First-principles data

SnGe in P63/mmc, (10-10) surface, 7.1 Å film by PET-OMat-S (machine-learned potential) -> surface energy 0.37 J/m²
fcc gold, (1 1 1) face, d_slab = 14.4 Å by r2SCAN (remark: doubtful: it includes the strain energy of another functional's geometry) -> surface energy 0.91 J/m² [measured: Au (Fm-3m): mean surface energy 1.4 J/m² (solid-vapor)]
zinc-blende gallium phosphide, (1 1 0) face, d_slab = 17.3 Å by PET-OMat-S (machine-learned potential) -> surface energy 0.74 J/m² [measured: surface energy 0.94 J/m² ((110) face, fracture energy, fracture experiments)]
hexagonal Na3Sb in P63/mmc, (10-10) surface, 9.3 Å film by LDA (remark: doubtful: it includes the strain energy of another functional's geometry) -> surface energy 0.66 J/m²
CdZnS2 in No. 160, (11-20) face, d_slab = 9.8 Å by LDA -> surface energy 0.49 J/m²
Nb5CN4 in No. 87, (0 0 1) face, d_slab = 6.6 Å by PET-OMat-S (machine-learned potential) -> surface energy 1.02 J/m²
CdAs in No. 61, (0 0 1) face, d_slab = 12.3 Å by LDA (remark: doubtful: it includes the strain energy of another functional's geometry) -> surface energy 0.55 J/m²
CuTlSe2 in I-42d, (110) surface, 6.2 Å film by r2SCAN -> surface energy 0.35 J/m²
MgZn3O4 in No. 38, (0 1 0) face, d_slab = 7.8 Å by PBEsol -> surface energy 2.81 J/m²
Mg3ZnO4 in P4/mmm, (110) surface, 8.5 Å film by rigid-ion Morse (force field) -> surface energy 1.08 J/m²
Hf3ZrN4 in No. 166, (11-20) face, d_slab = 8.0 Å by PBEsol -> surface energy 3.03 J/m²
body-centered cubic molybdenum, (0 0 1) face, d_slab = 4.7 Å by LDA (remark: doubtful: it includes the strain energy of another functional's geometry) -> surface energy 4.09 J/m² [measured: Mo (Im-3m): mean surface energy 1.96 J/m² (solid-vapor, at the melting point)]
silicon carbide (SiC) in No. 40, (1 0 0) face, d_slab = 7.2 Å by AM05 (remark: doubtful: it includes the strain energy of another functional's geometry) -> surface energy 0.84 J/m² [measured: SiC (hexagonal, P63mc): mean surface energy 3 J/m²]
bcc indium, (1 1 1) face, d_slab = 6.6 Å by PBEsol (remark: doubtful: it includes the strain energy of another functional's geometry) -> surface energy 0.47 J/m² [measured: In (I4/mmm): mean surface energy 0.63 J/m² (generally measured just below the melting point)]
D019 Mg3Cd, (0001) face, d_slab = 10.2 Å by PBE -> surface energy 0.55 J/m²
CdZn3O4 in No. 156, (11-20) face, d_slab = 5.0 Å by SevenNet-l3i5+D3(BJ) (machine-learned potential) -> surface energy 1.04 J/m²
AgFeAs in No. 129, (0 0 1) face, d_slab = 12.2 Å by MACE-MPA-0 (machine-learned potential) -> surface energy 0.55 J/m²
NiAs-type PtSn, (10-10) face, d_slab = 14.3 Å by PET-OMat-S (machine-learned potential) -> surface energy 0.77 J/m²
Sn2CGe in No. 160, (11-20) face, d_slab = 3.9 Å by LDA -> surface energy 0.64 J/m²
CoNiB2 in No. 38, (0 1 0) face, d_slab = 8.6 Å by SevenNet-l3i5 (machine-learned potential) -> surface energy 2.27 J/m²
RhCo in No. 38, (0 1 0) face, d_slab = 3.7 Å by PBEsol -> surface energy 2.71 J/m²
hcp aluminum, (11-20) face, d_slab = 10.0 Å by PBE -> surface energy 0.97 J/m² [measured: Al (fcc, Fm-3m): mean surface energy 1.1 J/m²]
MgZnO2 in P3m1, (11-20) surface, 8.2 Å film by PBE (remark: doubtful: it includes the strain energy of another functional's geometry) -> surface energy 1.33 J/m²
copper metavanadate (CuV2O6) in No. 2, (1 0 0) face, d_slab = 6.9 Å by PBEsol -> surface energy 0.34 J/m²
CsReN2F2 in No. 15, (0 0 1) face, d_slab = 6.1 Å by PBE (remark: doubtful: it includes the strain energy of another functional's geometry) -> surface energy 0.07 J/m²
VAu4 in No. 87, (1 1 0) face, d_slab = 4.5 Å by PET-OMat-S (machine-learned potential) -> surface energy 0.99 J/m²
TaNbW2Si8 in No. 35, (0 1 0) face, d_slab = 4.0 Å by PBE (remark: doubtful: it includes the strain energy of another functional's geometry) -> surface energy 2.21 J/m²
NiS in Fm-3m, (110) surface, 9.9 Å film by PBE -> surface energy 0.68 J/m²
CoNiGeSi in Pmn21, (010) surface, 10.5 Å film by PBE (remark: doubtful: it includes the strain energy of another functional's geometry) -> surface energy 1.99 J/m²
HfSn2 in P6222, (0001) surface, 7.6 Å film by PET-MAD-S 1.6 (machine-learned potential) -> surface energy 1.32 J/m²
AlInO3 in No. 161, (11-20) face, d_slab = 10.3 Å by WC (remark: doubtful: it includes the strain energy of another functional's geometry) -> surface energy 1.50 J/m²
IrCo2Ni in No. 47, (1 1 0) face, d_slab = 8.4 Å by PBE (remark: not the ground state) -> surface energy 2.01 J/m²